First-principles data

* MgO/ZnO superlattice (rock salt, (111) orientation), fully relaxed R-3m cell, repeat of 2 + 2 cation layers: r²SCAN+rVV10 (remark: not checked against measurements) mean Mg–X distance (X = bonded atom) 2.096 Å, min. Mg bond length 2.089 Å, effective number of neighbours coordinating magnesium 6, max. Mg displacement from ideal site 0.01 Å, mean Zn–X distance (X = bonded atom) 2.128 Å, min. Zn bond length 2.123 Å